First-principles data

Crystal	System	Method	Remark	Result
cleavage of the Si–N bond of the silicon nitride cluster model Si(NHSiH3)F2-NHSiH3 by HF in aqueous solution	microsolvated by 3 extra waters, 1 mol/L etchant, associative route	ωB97M-V/C-PCM//B3LYP-D4	this method missed its lab check	Gibbs energy of the fourth transition state relative to the separated reactants (Si-N breaks, 25 °C) 8.2 kJ/mol
Si-Si scission of SiF3-SiH2PH2 by HF2⁻, aqueous phase, P:Si cluster model	microsolvated by 3 extra waters, 1 mol/L etchant, associative route	ωB97M-V/SMD//B3LYP-D4	this method missed its lab check; in ωB97M-V/SMD it lies below a neighboring minimum, so is no barrier from that side	Gibbs energy of the fourth transition state relative to the separated reactants (2 H transfers, 25 °C) 15.9 kJ/mol
the aqueous oxidation of the Ge-Si bond of Ge(OH)3-SiH3 (a cluster model of SiGe) by peracetic acid with HF	3 further explicit waters, etchant at 1 mol/L, its parts already together, multistep oxidation	LC-ωPBE-D3(BJ)/SMD//B3LYP-D4	this method missed its lab check	Gibbs energy of the fourth transition state relative to the separated reactants (Ge-Si breaks, 25 °C) 59.7 kJ/mol; Gibbs energy of the fourth intermediate relative to the separated reactants (with the bond broken and nothing in its place, 25 °C) 1.0 kJ/mol; Gibbs energy of the fifth intermediate relative to the separated reactants (with the bond broken and nothing in its place, 25 °C) 12.9 kJ/mol; Gibbs energy of the sixth intermediate relative to the separated reactants (with the bond broken and nothing in its place, 25 °C) 15.5 kJ/mol; Gibbs energy of the seventh intermediate relative to the separated reactants (with the bond broken and nothing in its place, 25 °C) 26.7 kJ/mol; Gibbs energy of the eighth intermediate relative to the separated reactants (with the bond broken and nothing in its place, 25 °C) 22.7 kJ/mol
aqueous cleavage of the Si-As bond of SiH2(OH)-AsH2 (a cluster model of arsenic-doped silicon) by HF with H3O⁺	associative mechanism, 3 additional explicit waters, preformed etchant complex at 1 mol/L	ωB97M-V/C-PCM//B3LYP-D4	this method missed its lab check	Gibbs energy of the fourth transition state relative to the separated reactants (Si-As breaks, 25 °C) 46.9 kJ/mol; Gibbs energy of the product complex relative to the separated reactants (25 °C) -61.5 kJ/mol
In(OH)2(H2O)-AsH2 + H2O2 reaction in water (In–As bond oxidation, cluster model of InAs)	no additional explicit water molecules, 1 M etchant, stepwise oxidation	DLPNO-CCSD(T)/CBS//B3LYP-D4 plus ωB97M-V/SMD solvation	this method missed its lab check; includes the metal's uptake of water; the metal may hold too few waters	Gibbs energy of the fourth transition state relative to the separated reactants (In-As breaks, 25 °C) -237.8 kJ/mol; Gibbs energy of the product complex relative to the separated reactants (25 °C) -264.6 kJ/mol
Si-O bond-breaking step in wet etching of Ga silicate by aqueous H3PO4 (cluster model SiF3-OGa(OH)2(H2O))	microsolvated by 3 extra waters, 1 mol/L etchant, associative route	r2SCAN-D4/SMD//B3LYP-D4	this method missed its lab check; in ωB97M-V/SMD it lies below a neighboring minimum, so is no barrier from that side; includes the metal's uptake of water; the metal may hold too few waters; forms with a further bridge, which can be much lower, were left out	Gibbs energy of the fourth transition state relative to the separated reactants (2 H transfers, 25 °C) -30.4 kJ/mol
silicon nitride wet-etch step in which aqueous HF with H3PO4 breaks the Si-N bond of the model cluster Si(NHSiH3)(NH2)2-NH2	associative mechanism, 3 additional explicit waters, preformed etchant complex at 1 mol/L	r2SCAN-D4/SMD//B3LYP-D4	this method missed its lab check	Gibbs energy of the fourth transition state relative to the separated reactants (Si-O breaks and H transfer, 25 °C) -34.6 kJ/mol; Gibbs energy of the fourth intermediate relative to the separated reactants (adduct, 25 °C) -98.1 kJ/mol; Gibbs energy of the fifth transition state relative to the separated reactants (Si-N breaks, 25 °C) -57.1 kJ/mol; Gibbs energy of the product complex relative to the separated reactants (25 °C) -141.3 kJ/mol
the aqueous cleavage of the Si-Si bond of SiF3-SiF3 (a cluster model of silicon) by water	3 further explicit waters, in pure water, associative path	LC-ωPBE-D3(BJ)/SMD//B3LYP-D4	this method missed its lab check; in ωB97M-V/SMD it lies below a neighboring minimum, so is no barrier from that side	Gibbs energy of the fourth transition state relative to the separated reactants (H transfer, 25 °C) 11.4 kJ/mol
H3PO4-assisted aqueous Si–N bond hydrolysis at Si(NH2)2-NH in the cyclic silicon nitride cluster model Si(NH2)2NH(SiH2NH)3	microsolvated by 3 extra waters, 1 mol/L etchant, associative route	ωB97M-V/C-PCM//B3LYP-D4	this method missed its lab check; in ωB97M-V/SMD it lies below a neighboring minimum, so is no barrier from that side	Gibbs energy of the fourth transition state relative to the separated reactants (H transfer, 25 °C) -15.3 kJ/mol
the aqueous cleavage of the Si-N bond of Si(NH2)F2-NHSiH3 (a cluster model of silicon nitride) by two HF	3 further explicit waters, etchant at 1 mol/L, its parts already together, associative path	LC-ωPBE-D3(BJ)/SMD//B3LYP-D4	this method missed its lab check; no saddle was found, so a constrained structure stands in for it	Gibbs energy of the fourth transition state relative to the separated reactants (Si-N breaks, 25 °C) -59.0 kJ/mol
the aqueous cleavage of the Si-N bond of SiF3-NHSiH3 (a cluster model of silicon nitride) by HF2⁻	6 further explicit waters, etchant at 1 mol/L, associative path	ωB97M-V/SMD//B3LYP-D4	this method missed its lab check	Gibbs energy of the fourth transition state relative to the separated reactants (Si-F forms, 25 °C) 9.4 kJ/mol; Gibbs energy of the fourth intermediate relative to the separated reactants (adduct, 25 °C) -51.4 kJ/mol; Gibbs energy of the fifth transition state relative to the separated reactants (Si-N breaks and H transfer, 25 °C) -25.0 kJ/mol; Gibbs energy of the product complex relative to the separated reactants (25 °C) -48.1 kJ/mol
rupture of the Si–N linkage of SiF3–NHSiH3 (a molecular model of silicon nitride) on reaction with the F⁻ ion in water	microsolvated by 6 extra waters, 1 mol/L etchant, associative route	ωB97M-V/C-PCM//B3LYP-D4	this method missed its lab check; in ωB97M-V/SMD it lies below a neighboring minimum, so is no barrier from that side	Gibbs energy of the fourth transition state relative to the separated reactants (2 H transfers, 25 °C) -13.4 kJ/mol